Computed values

| crystal | space group | system | method | remark | result |
|---|---|---|---|---|---|
| AlF2 adsorbed on the (10-11) facet of Ni2Al3 with Al as the terminating layer | - | - | optB88-vdW//rev-vdW-DF2 | the same calculation in rev-vdW-DF2 missed its lab check | formation energy (reference species: Al(s), HF(g), H2(g)) -4.13 eV |
| β-phase Si3N4(0001) with 6.0 Si-H and 6.0 NH per square nanometre | - | etch step (*N)2(*NH)SiH + HF(g) → (*N)(*NH)SiHF + *NH (HF breaking the Si-N back bond (to *N)), cell area 1.50 nm² | transition-state theory on HSE06-D3(BJ)//r²SCAN+rVV10 with a CCSD(T) cluster correction | r2SCAN+rVV10 missed its lab check on barriers | log10 of the elementary-step rate per free surface site in s⁻¹ from the gas at p = 1 Torr and T = 25 °C -9.7; log10 of the elementary-step rate per free surface site in s⁻¹ from the gas at p = 1 Torr and T = 250 °C -4.7; log10 of the elementary-step rate per free surface site in s⁻¹ from the gas at p = 1 Torr and T = 600 °C -2.0; log10(k/s⁻¹) for barrier crossing from the adsorbed state at 25 °C -6.2; log10(k/s⁻¹) for barrier crossing from the adsorbed state at 250 °C 1.6; log10(k/s⁻¹) for barrier crossing from the adsorbed state at 600 °C 5.6 |
| tetragonal AlTi | P4/mmm | L10 phase, relaxed shear along [110] on the (001) plane | DFT-PBEsol | past the first instability in r2SCAN | shear stress based on instantaneous area at a shear strain γ of 21% 16.7 GPa; shear stress based on instantaneous area at a shear strain γ of 24.5% 16.8 GPa; shear stress based on instantaneous area at a shear strain γ of 28% 16.2 GPa |
| In-Ga-Zn oxide (amorphous, 1:4:1 metal atomic ratio) | - | O atom (bonded to 3 Ga; 2.70 Å from the defect) at an O vacancy (charge +2; the missing O was bonded to 3 Ga; nearest metals Ga at 1.6 Å, Ga at 2.3 Å, Ga at 3.0 Å, Ga at 3.2 Å and Ga at 3.3 Å) | DFT-r2SCAN | not checked against measurements; a learned potential made the glass; includes a lasting rearrangement of the glass; without the cell's charged background, about 0.2 eV higher per unit of positive charge; with the core hole its sign may differ | ΔE_B(O 1s, initial state) with respect to the pristine-film O average 0.29 eV; O 1s BE shift (initial state only, same atom, defective minus pristine) 0.31 eV |
| H3PO4-assisted hydrolysis of the Ge–Ge bond in the germanium cluster model GeH(GeH3)2-GeH3 in aqueous solution | - | 3 extra explicit H2O, [etchant] = 1 M, direct route, no adduct | ωB97M-V/SMD//B3LYP-D4 | this method missed its lab check | ΔG_RC relative to isolated reactants (T = 25 °C) 22.7 kJ/mol; Gibbs energy with respect to the infinitely separated reactants of the intermediate with the bond cleaved and a new group attached to the centre at 25 °C 167.7 kJ/mol; G_rel of the product complex (25 °C, reference: infinitely separated reactants) 45.9 kJ/mol |
| monoclinic HfO2 | P2_1/c | Al substituting for Hf complexed with Al substituting for Hf, total spin moment of 1 μB in the -1 charge state and 0 μB in the -2 charge state, with a metastable structure in the -2 charge state | HISS | one charge is never the lowest (negative U); such values missed their lab check | vertical PL energy, conduction band electron captured by the defect at q = -1 2.62 eV; E_opt (vertical), electron photoionization to the conduction band from charge -2 6.26 eV |
| dissociation of WF6* into WF5* and F* on the Si-terminated (112) surface of tetragonal WSi2 precovered with 14.5 Si/nm² | - | supercell area of 1.24 nm² | rev-vdW-DF2 | this method missed its lab check on clean surfaces' barriers; the search may have missed a lower arrangement of the layer; the saddle is mainly another motion than the bond's breaking | E_TS − E(gas-phase reactant) -0.29 eV |
| H2O2-mediated Al-N cleavage of cluster AlF2(H2O)-NHAl(OH)2(H2O) (modelling AlN) in aqueous solution, O-O bond kept | - | with 3 extra explicit water molecules and 1 M etchant, route where the new group first attaches to the metal | r²SCAN-D4/SMD//B3LYP-D4 | this method missed its lab check; includes the metal's uptake of water; the metal may hold too few waters; forms with a further bridge, which can be much lower, were left out | ΔG_RC relative to isolated reactants (T = 25 °C) -29.8 kJ/mol; activation free energy from the separated reactants to the first transition state (Al–O bond formation) at 25 °C 1.3 kJ/mol; G_rel of the intermediate after coordination of a new non-water ligand to the metal and before bond cleavage (25 °C, reference: separated reactants) -21.5 kJ/mol; ΔG‡ of the second TS (Al–N scission with H transfer, 25 °C) measured from the separated reactants 29.0 kJ/mol; G_rel of the product complex (25 °C, reference: infinitely separated reactants) -64.8 kJ/mol |
| Ga-Zn-O in the amorphous phase (Ga:Zn at. ratio 1:1) | - | Zn atom (bonded to 4 O; 3.87 Å from the defect) at interstitial H (charge -1; as a hydroxyl; nearest metals Zn at 2.3 Å, Zn at 2.4 Å, Ga at 2.6 Å, Zn at 2.9 Å and Ga at 2.9 Å) | DFT-r2SCAN | such values missed their lab check; a learned potential made the glass; metals trap two of the electrons; includes a lasting rearrangement of the glass | ⁶⁷Zn NMR quadrupolar coupling parameter C_Q 12.9 MHz; η (EFG) 0.35 |
| N2O* → N2* + O*, Ru(0001), 3.1 Me-amd nm⁻² precoverage | - | 1.59 nm² cell, Me-amd: N,N'-dimethylacetamidinate | RPBE//rev-vdW-DF2 | not checked against measurements | ΔE_rxn (species adsorbed separately) -3.07 eV |
| InAs:Hg (F-43m, [Hg] = 1.1×10²¹ cm⁻³, 6.25% of the In sublattice) | - | neutral dopants in a periodic supercell, lattice constants fixed at the undoped r2SCAN+rVV10 values, without SOC | TASK on r²SCAN geometries | not checked against measurements | impurity potential seen by holes 0.26 eV from E_V at a crystal momentum transfer of 0.73 Å⁻¹ (rms matrix element × V_cell) 110 eV Å³ |
| unsupported (01-11) film of hexagonal (P-3m1) La2O3, 6 cation layers thick | - | indexed on a 3.9 × 3.9 × 6.1 Å cell, 2×1 supercell, 2 extra O per face bound as peroxide, per 55 Å² cell | r²SCAN+rVV10 | not checked against measurements | average bond distance in metal layer 1 counting inward from the surface (mean of top and bottom) 2.425 angstrom; average bond distance in metal layer 2 counting inward from the surface (mean of top and bottom) 2.446 angstrom; average bond distance in metal layer 3 counting inward from the surface (mean of top and bottom) 2.452 angstrom |
| octafluorocyclobutane adsorbed on bare Ni(111) | - | associative (non-dissociative) adsorption at 1.20 nm⁻² | r²SCAN+rVV10 | this method missed its lab check | electronic adsorption energy ΔE_ads, exothermic negative -0.42 eV |
| Sr-substituted polar orthorhombic ZrO2 with Sr on 6.25% of cation sites and 3.12% of the O sites vacant to compensate it | - | (001) thin film, in-plane biaxial strain 0%, one Zr30Sr2O62 quasirandom supercell, homogeneous ferroelectric switching with the path passing through the tetragonal polymorph | r²SCAN+rVV10 | not checked against measurements; the tetragonal structure is distorted; the reversed state isn't stable | barrier height to the tetragonal (t) phase 18.8 meV per formula unit |
| O-covered Ir(111) (0.25 ML, fcc sites, 2×2) | - | Si atom (in C2H7NSi; bonded to H and N, and to O and Ir of the surface) of reacted SiH3(NMe2) (split into C2H7NSi (on Ir and O), H (on Ir) and OH (with O from the slab, with no bond to the surface)), at a coverage of 0.98/nm² | PBEsol ΔSCF on r²SCAN+rVV10 geometries | its lab check passed, but had no case like this; other products may be lower | binding energy of the Si 2p3/2 photoemission line (zero at the Fermi level, calibrated using one measured line) 100.26 eV |
| wurtzite AlN | P63mc | Si on Al's site next to Zr on Al's site, charge 0, spin 1, about C1 symmetry, nucleus: Al with 4 N at 1.83 to 1.90 Å, 3.21 Å from the atom with the most spin | DD-PBE0 on HSE06 geometries | the isotropic part lacks core polarization | isotropic component of the aluminum-27 hyperfine interaction 14.2 MHz; axial part b of the aluminum-27 hyperfine interaction (A∥ = A_iso + 2b) 0.77 MHz |
| clean GaN(10-10) under +1.5% biaxial strain | - | reaction Ga(CH3)3(g) → Ga(CH3)2* + CH3* (dissociative adsorption; Ga(CH3)2 goes to the N atom and CH3 to the Ga atom) at two bonded surface atoms (bare Ga and bare N), 1.35 nm² supercell | r²SCAN+rVV10 | this method missed its lab check on barriers; no saddle was found; the barrier from the intact adsorbed state is unknown | forward barrier from the beginning of the reaction path 0.00 eV |
| the reaction CH3CHCH2* → CH2CHCH2* + H* on Si-terminated PtSi(011) (axes b < a < c) precovered with 12.7 Pt per nm² | - | 1.58 nm² cell | optB88-vdW//rev-vdW-DF2 | the same calculation in rev-vdW-DF2 missed its lab check on clean surfaces' barriers; the layer has a lower arrangement that the search missed; the surface itself rearranges; counts from the reactant's rearranged layer; the layer is metastable | E_TS − E(gas-phase reactant) -0.46 eV |
| gaseous Pt(NH2)2F4 | - | - | PW6B95-D3(BJ)//ωB97X-D3(BJ) | spin-contaminated; a species has a lower, rearranged form | ΔE_ST (triplet minus singlet) 7.0 kJ/mol |
| NbSi2 | P6222 | C40 structure, in shear on (11-20) along [0001], other stresses relaxed | DFT-r2SCAN | - | interatomic distance of the Si-Si neighbours stretched most by the load at 0% strain in shear 2.557 angstrom; interatomic distance of the Si-Si neighbours stretched most by the load at 1.4% strain in shear 2.567 angstrom; interatomic distance of the Si-Si neighbours stretched most by the load at 3.5% strain in shear 2.582 angstrom; interatomic distance of the Si-Si neighbours stretched most by the load at 7% strain in shear 2.607 angstrom; interatomic distance of the Si-Si neighbours stretched most by the load at 10.5% strain in shear 2.636 angstrom; interatomic distance of the Si-Si neighbours stretched most by the load at 14% strain in shear 2.666 angstrom |
| fourth intermediate in the aqueous cleavage of the Si-N bond of Si(NH2)2-NH in the ring Si(NH2)2NH(SiH2NH)3 (a cluster model of silicon nitride) by acid hydrolysis with H3O⁺ | - | 3 further explicit waters, etchant at 1 mol/L, associative path; at this point: adduct | B3LYP-D4/C-PCM | - | length of the Si–N bond to the leaving group 1.977 angstrom; Si-O bond length (entering group) 1.657 angstrom; angle θ between the newly formed bond and the bond to the leaving group (LG) 88 degrees |
| SiO2(101) (α-cristobalite, 4.9 single silanols/nm²) | - | band of the rock of CH3 bonded to C (mixed with the C-C stretch of CH3 bonded to C; the 3rd highest in wavenumber of 3 such; one mode per cell) at the reacting site after the step O-H* + SiMe3(NEt2) → O-SiMe2(NEt2)* + CH4, 1.6 nm² surface cell | rev-vdW-DF2 | not checked against measurements; the product may have lower forms | infrared intensity per cell for polarization perpendicular to the surface 30 km/mol |
| activated complex in the gas-phase protolytic reaction between Ta(CH3)(OH)2Cl2 and H2O that yields Ta(OH)3Cl2 and CH4 | - | on the S = 0 spin surface | ωB97X-D3(BJ) | - | Ta-C distance (breaking bond) 2.39 angstrom; Mayer bond order for the Ta-C bond being cleaved 0.62; H-O distance (breaking bond) 1.21 angstrom; Mayer bond order for the H-O bond being cleaved 0.48; r(Ta–O) for the bond being formed 2.15 angstrom; Mayer bond order (MBO) of the Ta–O bond being formed 0.58 |
| aqueous equilibrium [Ce(H2O)8]³⁺ + C6H5O7³⁻ ⇌ [Ce(C6H5O7)(H2O)6] + 2 H2O | - | ligand, in any protonation state: citrate | r²SCAN-D4/SMD//B3LYP-D4 with 12 explicit outer waters | the same calculation in ωB97M-V/SMD missed its lab check; the method's mean absolute error on like measurements is 2.9 log units; Ce's f orbital was held fixed, which can move it by several kJ/mol | binding constant expressed as log10 K at 25 °C 13.3 |
| rutile SnO2 | P42/mnm | Ir on Sn's site, charge +2, spin 1/2, about D2h symmetry, nucleus: O with 1 Ir at 1.87 Å and 2 Sn at 2.24 Å, 1.87 Å from the atom with the most spin, mean of 2 alike | DFT-HSE06 | - | ¹⁷O Fermi contact term 8.18 MHz; anisotropic ¹⁷O hyperfine coupling constant b (A∥ = a + 2b) 18.4 MHz; C_Q(¹⁷O) -3.32 MHz; quadrupole asymmetry parameter 0.53; Voronoi spin population of the atom -0.033 electrons; s contribution to the site's PAW-sphere spin magnetisation -0.001 electrons |
| added sulfur atom in amorphous WSi2 | - | average over structural realizations | r²SCAN on a learned potential's geometries | a learned potential made the glass; too high, as those sites weren't relaxed in DFT | median relative site energy vs. the most stable site, other sites only 2.77 eV |
| In-Ga-O in the amorphous phase (In:Ga at. ratio 2:1) | - | O atom (bonded to 2 In and 1 Ga; 3.29 Å from the defect) at an O vacancy (charge 0; the missing O was bonded to 4 In; nearest metals In at 1.6 Å, In at 2.2 Å, In at 2.2 Å, In at 2.6 Å and In at 3.6 Å) | DFT-r2SCAN | such values missed their lab check; a learned potential made the glass | ¹⁷O quadrupolar coupling constant C_Q 5.33 MHz; η (EFG) 0.34 |
| In-Ga-O in the amorphous phase (In:Ga at. ratio 1:2) | - | O atom (bonded to 2 In and 1 Ga at 1.99 to 2.14 Å), defect-free, melt-quenched sample 3 | LAK on r²SCAN geometries | such values missed their lab check; a learned potential made the glass | ¹⁷O quadrupolar coupling constant C_Q 5.75 MHz |
| bare, unpassivated amorphous Al2O3 | - | C atom (in C2H5O; bonded to 2 H, O and C) of reacted EtOH (split into C2H5O (on Al) and H (on O)), at a coverage of 0.90/nm² | r²SCAN on r²SCAN+rVV10 geometries | one small patch, and a learned potential made the glass; other products may be lower | ground-state partial charge on C from Bader analysis 0.59 e; Bader charge on C in the core-hole state, including the charge of the hole -0.52 e; adsorbate Bader electron gain in the core-hole state (overstates charge transfer) 0.10 |
| β-Ga2O3 | C2/m | Be on Ga's site next to a vacancy of O, on the Ga site with 6 O neighbours at a mean 2.00 Å and the O site with 3 Ga neighbours at a mean 1.87 Å, net spin 1 μB at charge 0 and 0 μB at charge -1, in a metastable form at charge 0 | DD-r²SCAN + one-dimensional multiphonon theory with HSE06 coupling | one charge is never the lowest (negative U); the host also self-traps holes; other routes probably dominate; such values missed their lab check badly, and real capture can be far faster | direct non-radiative multiphonon capture cross-section for holes at 300 K, defect initially in charge state -1 3.8e-21 cm² |
| trigonal NbLiO3 | - | Pb substituting for Nb | DFT-HSE06 | spin-orbit coupling matters here, and is left out; the host's gap is unsure; not checked against measurements | transition level ε(1-/1+) measured from the VBM 1.35 eV; transition level ε(1-/1+) measured down from the CBM 3.78 eV; transition level ε(3-/1-) measured from the VBM 3.59 eV; transition level ε(3-/1-) measured down from the CBM 1.54 eV |
| H2O adsorbed on Rh(111) precovered with 1.3 hfac per nm² | - | 1.57 nm² cell, hfac: hexafluoroacetylacetonate | rev-vdW-DF2 | this method missed its lab check on clean surfaces; the clean surface's cell may differ in width | change in adsorption energy relative to the clean surface (positive = weaker binding) -0.55 eV |